{"compound": "Ba3Zn3As2TeO14", "space_group": "P321, no. 150", "method": "PBE+D3", "E_form [eV/atom]": -1.80}
{"compound": "Ga2Se3", "space_group": "P6_122, no. 178", "system": "(0001) slab, 9.6 Å slab", "method": "DFT (PBEsol)", "average nearest-neighbor distance ⟨d_NN⟩ [Å]": 2.391, "slab thickness d between the centres of the outermost atoms [Å]": 7.133, "separation of the closest pair of atoms [Å]": 2.347}
{"compound": "IrMoO5", "space_group": "Amm2, no. 38", "system": "(010) slab, 9.9 Å slab", "method": "SevenNet-0 (machine-learned potential)", "γ_surf [J m⁻²]": 0.43}
{"compound": "MoSiC2", "space_group": "P6_3mc, no. 186", "system": "(11-20) slab, 4.7 Å slab", "method": "r2SCAN meta-GGA", "N(E) within ~0.2 eV of E_F [states/eV per atom]": 0.311}